Calculated properties

Compound & Case & Functional & Remark & Result \\
\hline
formation of CH$_3$N* and an adsorbed hydrogen atom from CH$_3$NH* on silicon-terminated C49-type TiSi$_2$(021) (Miller indices for a < c < b) & - & rev-vdW-DF2 & - & N-H bond length in the transition state (breaking bond) 1.39 Å; imaginary frequency of the transition state (magnitude, rigid slab) 1232 1/cm; Q$_{ads}$^TS (Bader, net) -1.13 e; ZPE(TS) − ZPE(reactant state) -0.19 eV \\
reaction Ta(NH2)Cp(CO)* → TaCp(NH)(CO)* + H* on N-terminated ε-TaN(10-11) & - & rev-vdW-DF2 & - & N-H bond length in the transition state (breaking bond) 1.47 Å; imaginary frequency of the transition state (magnitude, rigid slab) 1394 1/cm; Q$_{ads}$^TS (Bader, net) -0.84 e; ZPE(TS) − ZPE(reactant state) -0.21 eV \\
the reaction CH2NH* → CH2N* + H* on N/Ti-terminated TiN(100) & - & rev-vdW-DF2 & - & N-H bond length in the transition state (breaking bond) 1.45 Å; imaginary frequency of the transition state (magnitude, rigid slab) 965 1/cm; Q$_{ads}$^TS (Bader, net) -0.18 e; ZPE(TS) − ZPE(reactant state) -0.19 eV \\
Me-amd* + N$_2$H$_4$* → HMe-amd* + NH$_2$NH* on the Ni(111) surface & HMe-amd: N,N'-dimethylacetamidine, Me-amd: N,N'-dimethylacetamidinate & rev-vdW-DF2 & - & N-H bond length in the transition state (breaking bond) 1.35 Å; N-H bond length in the transition state (forming bond) 1.26 Å; imaginary frequency of the transition state (magnitude, rigid slab) 1146 1/cm; Q$_{ads}$^TS (Bader, net) -0.65 e; ZPE(TS) − ZPE(reactant state) -0.16 eV \\
*HN(CH$_3$)$_2$ → *N(CH$_3$)$_2$ + *H over Mo(110) & - & rev-vdW-DF2 & - & N-H bond length in the transition state (breaking bond) 1.37 Å; imaginary frequency of the transition state (magnitude, rigid slab) 1252 1/cm; Q$_{ads}$^TS (Bader, net) -0.35 e; ZPE(TS) − ZPE(reactant state) -0.22 eV \\
conversion of adsorbed Mo(NH)F$_5$ to adsorbed Mo(HF)NF$_4$ on Mo/N-terminated β-Mo$_2$N(001) & - & rev-vdW-DF2 & a lower path, on which other bonds change too, may exist & N-H bond length in the transition state (breaking bond) 1.34 Å; F-H bond length in the transition state (forming bond) 1.14 Å; imaginary frequency of the transition state (magnitude, rigid slab) 806 1/cm; Q$_{ads}$^TS (Bader, net) -1.67 e; ZPE(TS) − ZPE(reactant state) -0.13 eV \\
hydrogen transfer from adsorbed CHNH to the Si-terminated HfSi(210) surface (b < c < a setting) to form adsorbed HCN & - & rev-vdW-DF2 & - & N-H bond length in the transition state (breaking bond) 1.51 Å; imaginary frequency of the transition state (magnitude, rigid slab) 1248 1/cm; Q$_{ads}$^TS (Bader, net) -1.71 e; ZPE(TS) − ZPE(reactant state) -0.22 eV \\
reaction between adsorbed NH$_2$ and one oxygen adatom giving surface-bound NH and OH on the Si-terminated (011) face of MnP-structured RhSi (axes chosen so that b < a < c) & - & rev-vdW-DF2 & - & N-H bond length in the transition state (breaking bond) 1.32 Å; H-O bond length in the transition state (forming bond) 1.22 Å; imaginary frequency of the transition state (magnitude, rigid slab) 1122 1/cm; Q$_{ads}$^TS (Bader, net) -1.92 e; ZPE(TS) − ZPE(reactant state) -0.09 eV \\
the reaction CNH* → CN* + H* on Si-terminated NbSi2(10-12) & - & rev-vdW-DF2 & the surface itself rearranges & N-H bond length in the transition state (breaking bond) 1.42 Å; imaginary frequency of the transition state (magnitude, rigid slab) 1100 1/cm; Q$_{ads}$^TS (Bader, net) -1.54 e; ZPE(TS) − ZPE(reactant state) -0.21 eV \\
splitting of chemisorbed HN(CH$_3$)$_2$ into adsorbed N(CH$_3$)$_2$ and a hydrogen adatom on Si-terminated Mo$_5$Si$_3$(110) & - & rev-vdW-DF2 & - & N-H bond length in the transition state (breaking bond) 1.49 Å; imaginary frequency of the transition state (magnitude, rigid slab) 1171 1/cm; Q$_{ads}$^TS (Bader, net) -0.63 e; ZPE(TS) − ZPE(reactant state) -0.21 eV \\
the reaction NH3* → NH2* + H* on Si-terminated CoSi2(111) & - & rev-vdW-DF2 & a stray imaginary mode, so a lower structure may lie near & N-H bond length in the transition state (breaking bond) 1.48 Å; imaginary frequency of the transition state (magnitude, rigid slab) 1199 1/cm; Q$_{ads}$^TS (Bader, net) -0.42 e; ZPE(TS) − ZPE(reactant state) -0.25 eV \\
splitting of chemisorbed CH$_3$NH$_2$ into adsorbed CH$_3$NH and a hydrogen adatom on Al-terminated Al$_3$Ti(110) & - & rev-vdW-DF2 & - & N-H bond length in the transition state (breaking bond) 1.57 Å; imaginary frequency of the transition state (magnitude, rigid slab) 1197 1/cm; Q$_{ads}$^TS (Bader, net) -0.93 e; ZPE(TS) − ZPE(reactant state) -0.27 eV \\
N$_2$H$_4$(ads) → NH$_2$NH(ads) + H(ads) on Rh(111) at a NH precoverage of 7.9 nm⁻² & surface cell area 1.01 nm² & rev-vdW-DF2 & the layer rearranges into a higher form than its reference, and a lower one may exist & N-H bond length in the transition state (breaking bond) 1.65 Å; imaginary frequency of the transition state (magnitude, rigid slab) 679 1/cm; Q$_{ads}$^TS (Bader, net) -0.14 e; ZPE(TS) − ZPE(reactant state) -0.24 eV \\
Hf(NH)I$_2$(ads) → HfNI$_2$(ads) + H(ads) on HfN(100) with mixed Hf/N termination & - & rev-vdW-DF2 & the program warned about an electronic state; the barrier may be too low, as DFT didn't follow the whole path & N-H bond length in the transition state (breaking bond) 1.38 Å; imaginary frequency of the transition state (magnitude, rigid slab) 1292 1/cm; Q$_{ads}$^TS (Bader, net) -1.09 e; ZPE(TS) − ZPE(reactant state) -0.12 eV \\
CH$_2$NH(ads) → CH$_2$N(ads) + H(ads) on NiSi(111) with mixed Ni/Si termination & - & rev-vdW-DF2 & - & N-H bond length in the transition state (breaking bond) 1.44 Å; imaginary frequency of the transition state (magnitude, rigid slab) 1487 1/cm; Q$_{ads}$^TS (Bader, net) -1.67 e; ZPE(TS) − ZPE(reactant state) -0.22 eV \\
*NHN → *N$_2$ + *H over Ru(10-15) & - & rev-vdW-DF2 & - & N-H bond length in the transition state (breaking bond) 1.45 Å; imaginary frequency of the transition state (magnitude, rigid slab) 1192 1/cm; Q$_{ads}$^TS (Bader, net) -1.00 e; ZPE(TS) − ZPE(reactant state) -0.18 eV \\